Simulation summary

| crystal | space group | system | functional | remark | result |
|---|---|---|---|---|---|
| CoIrGeSi | P2_1 | neutral Ir_Co, supercell size: 32 atoms | DFT-PBEsol | - | DOS near E_F (about ±0.4 eV) 0.401 states/eV per atom |
| NbSnSe2S2 | P2/m | - | PBE+D3(BJ) | - | DOS near E_F (about ±0.4 eV) 0.393 states/eV per atom; ΔE_mix vs. P2/m NbSnS4 and P2/m NbSnSe4 -1.582 meV atom⁻¹ |
| MnHgSSe | P3m1 | (11-20) surface, 4.1 Å film | DFT-PBEsol | - | net spin moment 1.2 μB/atom |
| Ag2ClBr (11-20) surface | R-3m | film thickness 5.9 Å | DFT-PBEsol | - | specific surface energy 0.4 J m⁻² |
| Cu2InAlO4 | P-3m1 | (10-10) surface, 13.5 Å film | HSE06+D4 | - | electron affinity 4.1 eV |
| Mg6ZnO7 | R-3m | N substituting for O (site 3 of 4), 4.76% N | DFT-PBE | - | lattice parameter a 3.015 Å; unit-cell parameter c 51.93 Å; average distance from the dopant site to its 6 nearest neighbors 2.160 Å; change in average atomic volume 0.719 % |
| hexagonal close-packed lutecium (11-20) surface | - | film thickness 8.6 Å | WC | doubtful: it includes the strain energy of another functional's geometry | specific surface energy 1.4 J m⁻² |
| Al5P4As (1 0 0) surface | I-4 | film thickness 4.4 Å | PBE+D3(BJ) | - | IP 5.2 eV |
| Cr3VO4Br4 | - | sheet | PBE+rVV10L+U | - | maximum local spin moment 3.094 Bohr magnetons |
| MnP-type PdGe | Pnma | (010) surface, 5.3 Å film | DFT (r2SCAN) | - | work function 4.5 eV |
| Zn2MgS3 | R3m | In_Zn (site 3 of 4), 1/16 substitution | DFT-PBEsol | doubtful: the moment doesn't fit the electron count, so bands are partly filled on this k-mesh | calculated largest energy gap near the Fermi level 1.807 eV; calculated occupied-unoccupied gap 0.000 eV |
| HgBa | Pm-3m | neutral Hg_i, Ba-rich limit, 32-atom supercell | vdW-DF2 | doubtful: it includes the strain energy of another functional's geometry | formation energy E_f 2.7 eV |